Computed values

compound; case; method; Si–As(leaving group) Wiberg bond index; IAO-derived charge of the silicon center [e]; partial charge on the leaving arsenic from intrinsic atomic orbital analysis [e]; Si-O WBO (newly formed bond)
intermediate in the aqueous oxidation of the Si-As bond of SiF3-AsH2 (a cluster model of arsenic-doped silicon) by peracetic acid; "3 further explicit waters, etchant at 1 mol/L, multistep oxidation; at this point: adduct"; ωB97M-V/SMD//B3LYP-D4; 0.88; 1.71; -0.14; 0.49